Simulation summary

Task: estimate the PBEsol ΔSCF on r2SCAN geometries result for a nearest-neighbor Sn_Hf–N_i pair in monoclinic HfO2 (P21/c) (charge +1, atom: N with 2 O at 1.46 to 1.52 Å and 2 Hf at 2.15 to 2.43 Å, part of the defect) (remark: such values missed their lab check).
Answer: N 1s BE shift referenced to the nitrogen-on-oxygen defect with charge -1 5.28 eV

Q: What does HSE06 ΔSCF on r2SCAN+rVV10 geometries give for an N atom (bonded to 2 C and Ta; accepting an H bond from O; one of 3 alike) of intact adsorbed Ta(NtBu)(NMe2)3 on hydroxylated α-Al2O3(0001) (15.3 bridging OH/nm²) (adsorbate coverage of 0.73 per nm²) (remark: not checked against measurements)?
A: The core-level N 1s binding-energy shift (relative to N bonded to 2 C and Ta in gaseous Ta(NtBu)(NMe2)3) is -0.87 eV.

Task: estimate the RPBE ΔSCF on r2SCAN+rVV10 geometries result for an N atom (in a molecule with no bond to the surface; bonded to N and C) of intact adsorbed benzotriazole on Ru(0001) with 1 ML of H in fcc sites (adsorbate coverage of 0.99 per nm²) (remark: not checked against measurements; a charge-transfer final state, so the main line may lie higher).
Answer: core-level N 1s binding-energy shift (relative to N bonded to N and C in gaseous benzotriazole, after adding the adsorbate-free surface's work function) -1.50 eV